compound, symmetry, case, method, remark, result
brannerite-type cadmium metavanadate, -, cadmium self-interstitial, r²SCAN with HSE06 band edges, further charges may be stable, PL band width W(300 K) for hole capture by the +1 state 0.49 eV
Y3O4Br, #63, "carbon-for-oxygen substitution, 8f site, fractional coordinates 0, 0.27, 0.09", r²SCAN with HSE06 band edges, further charges may be stable, PL band width W(300 K) for hole capture by the 0 state 0.78 eV